Computed values

Compound	Symmetry	System	Method	Remark	Formation enthalpy [eV]
SnGe7Se7Te	Pmm2, No. 25	neutral V_Se (site 4 of 5), 32-atom supercell, referenced to the pure elements	DFT-HSE06	doubtful: it includes the strain energy of another functional's geometry	1.91
SnGe3S2Se2	Cm, No. 8	neutral Ge_Sn (3-fold site), 32-atom supercell, referenced to the pure elements	DFT-HSE06	doubtful: it includes the strain energy of another functional's geometry	0.46
intermetallic Au2CuSn3	P312, No. 149	neutral V_Cu, 36-atom supercell, referenced to the pure elements	DFT-r2SCAN	-	0.21
intermetallic Y2CoNi3Ga4	P-4m2, No. 115	neutral V_Ga (site 1 of 3), 30-atom supercell, referenced to the pure elements	DFT-PBEsol	-	1.71
Sb2S3	-	neutral S_Sb (site 2 of 2) in a sheet, supercell size: 30 atoms, chemical potential limit: S-rich	DFT (LDA)	doubtful: it includes the strain energy of another functional's geometry	1.28
strontium copper arsenide (SrCuAs)	I4_1md, No. 109	neutral Cu_As, 54-atom supercell, referenced to the pure elements	DFT-PBEsol	-	2.75
VWMoMn	F-43m	neutral Mo vacancy, 32-atom cell, from the pure elements	PET-OMat-S (machine-learned potential)	-	2.20
MnFe3B4	Pmm2	neutral Mn-on-Fe antisite (site 2 of 3), 32-atom cell, from the pure elements	r2SCAN+rVV10	doubtful: it includes the strain energy of another functional's geometry	-0.59
intermetallic Zr3Ti3Au2	Pmm2, No. 25	neutral V_Au (site 2 of 2), 32-atom supercell, referenced to the pure elements	DFT-HSE06	doubtful: it includes the strain energy of another functional's geometry	4.34
hafnium arsenide (HfAs)	R3m, No. 160	neutral C_i, supercell size: 28 atoms, chemical potential limit: Hf-rich	optB88-vdW	doubtful: it includes the strain energy of another functional's geometry	2.69
intermetallic Sr2Ca2Au	C2/m, No. 12	neutral V_Au, 30-atom supercell, referenced to the pure elements	DFT-HSE06	doubtful: it includes the strain energy of another functional's geometry	1.77
LaRh2P2	P3221	neutral Rh interstitial, 30-atom cell, from the pure elements	DFT-HSE06	doubtful: it includes the strain energy of another functional's geometry	-0.14
Sn4Ge2S3Te3	Pm, No. 6	neutral S_i, 24-atom supercell, referenced to the pure elements	DFT-r2SCAN	-	0.62
Ni2AuSn2	P3m1	neutral Au vacancy, 30-atom cell, from the pure elements	r2SCAN+rVV10	-	0.90
tin silicide (SnSi6)	Cm, No. 8	neutral Si_Sn (site 1 of 2), supercell size: 42 atoms, chemical potential limit: Sn-rich	vdW-DF2	doubtful: it includes the strain energy of another functional's geometry	-1.56
scandium zinc silicide (Sc4Zn3Si)	R-3m, No. 166	neutral Si_Zn (next to 8 Sc and 6 Zn), 32-atom supercell, referenced to the pure elements	DFT-r2SCAN	-	-0.44